## AlInO3 (space group R3m), -3.6% equibiaxial strain in (11-20)
LAK results
energy relative to the unstrained cell: 30.48 meV/atom
mean in-plane stress, positive in tension: -11.79 GPa

## V6PtMg (space group Pm-3)
DFT-PBEsol results
remark: without LO-TO splitting
top optical phonon: 380 cm-1

## ZrHf2SeS5 (space group Cm)
mBEEF results
volume: 23.8 Å³/atom

## MoRbTeO6 (space group P312), uniaxial [0001] strain of +0.5%
DFT-HSE06 results
density of states within about 0.2 eV of the Fermi level: 0.167 states/eV per atom

## Zn2AuZr3 (space group P4/mmm)
DFT-r2SCAN results
bulk modulus: 122 GPa

## yttrium digermanate (Y2Ge2O7) (space group C2/m)
DFT-HSE06 results
computed band gap: 5.94 eV

## Ti3MoRu2 (space group P4/mmm), on the lattice of Zr3MoRu2
DFT-HSE06 results
computed band gap: 0.00 eV

## calcium difluoride (CaF2) (space group Fm-3m), +3.38% shear, axes [110] and [001]
DFT-PBEsol results
energy relative to the unstrained cell: 1.553 meV/atom
shear stress: 1.106 GPa

## Pb2Si5C (space group Cmm2)
PET-OMat-S (machine-learned potential) results
lowest optical phonon at the zone centre (negative if imaginary): 30.36 cm⁻¹

## LuTaO4 (space group Cmc21)
SevenNet-l3i5 (machine-learned potential) results
remark: without LO-TO splitting
top optical phonon: 921 cm-1

## Mg7SrO8 (space group P3m1)
optB88-vdW results
mean electron mass: 0.33 m_e

## Ga2SrP2 (space group P6_3/mmc)
PET-OMAD-S (machine-learned potential) results
energy of formation: -0.67 eV/atom

## BaCu2Sn2 (space group C2/m)
DFT-PBEsol results
density of states within about 0.2 eV of the Fermi level: 0.492 states/eV per atom
shear modulus (Hill average): 31.16 GPa
Young's modulus (Hill average): 78.19 GPa
Poisson's ratio (Hill average): 0.255
longitudinal speed of sound in a polycrystal: 3.631 km/s
transverse speed of sound in a polycrystal: 2.083 km/s

## AuCs4Br2Cl (space group P2/m)
mBEEF results
remark: doubtful
mean electron mass: 0.71 m_e

## PdRuSc2 (space group P4/mmm)
DFT-HSE06 results
mean Fermi velocity: 7.027 10⁵ m/s
shear modulus (Hill average): 65.40 GPa
Young's modulus (Hill average): 169.0 GPa
elastic constant C11: 253.8 GPa
elastic constant C12: 81.94 GPa
elastic constant C13: 79.54 GPa

## TiSi4C5 (space group I-4)
PET-OMAD-S (machine-learned potential) results
bulk modulus: 199 GPa

## Cr3Rh (space group Pm-3m)
HSE12 results
remark: without LO-TO splitting
top optical phonon: 312 cm-1

## Zr5HfC3N3 (space group P3m1)
DFT-r2SCAN results
resistivity from phonons at 300 K (in the basal plane): 36.08 μΩ cm
resistivity from phonons at 300 K (along c): 32.13 μΩ cm
electron-phonon coupling constant λ: 0.383
electrons' mean free path at 300 K: 7.369 nm

## Co2ZnGe2 (space group P-3m1), on the lattice of Co2SiGe2
HISS results
computed band gap: 0.00 eV

## TaLiNa2S4 (space group P-42m)
DFT-PBEsol results
computed band gap: 3.13 eV

## indium orthovanadate (InVO4) (space group Cmcm), +1.5% equibiaxial strain in (100)
DFT-r2SCAN results
static permittivity: 9.0

## bct elemental silicon (space group I4/mmm), P = 2 GPa
DFT-HSE06 results
change in volume: -2.101 %

## Hg3BeSeTe3 (space group R3m)
DFT-HSE06 results
energy of formation: -0.28 eV/atom

## rocksalt hafnium(IV) carbide (space group Fm-3m), uniaxial [110] strain of +0.5%
DFT-r2SCAN results
volume: 12.5 Å³/atom

## NiMn5 (space group P-62m)
DFT-r2SCAN results
remark: doubtful: a missing or small moment may come from starting with too little spin, or none
energy of formation: 0.40 eV/atom

## ordered In0.2Ga0.4Al0.4As (space group R3m)
PET-OMat-S (machine-learned potential) results
elastic constant C44: 30.79 GPa
Poisson's ratio (Hill average): 0.255
Vickers hardness (empirical estimate): 5.244 GPa
longitudinal speed of sound in a polycrystal: 4.810 km/s
transverse speed of sound in a polycrystal: 2.757 km/s
elastic Debye temperature: 312.6 K

## ordered Sc0.25In0.25Al0.5N (space group P2/m)
DFT-PBEsol results
energy of formation: -1.07 eV/atom

## Li2SiSe3 (space group Imm2)
DFT (LDA) results
volume: 21.7 Å³/atom

## RuPt (space group P4/mmm)
DFT (LDA) results
volume: 13.8 Å³/atom

## pentalithium gallate (Li5GaO4) (space group P2/m)
DD-r²SCANH results
computed smallest direct gap: 7.349 eV

## PtAl4 (space group R-3m)
WC results
density of states within about 0.2 eV of the Fermi level: 0.389 states/eV per atom

## AlCu2BS4 (space group I-4), -0.8% equibiaxial strain in (001)
DFT-r2SCAN results
volume: 16.0 Å³/atom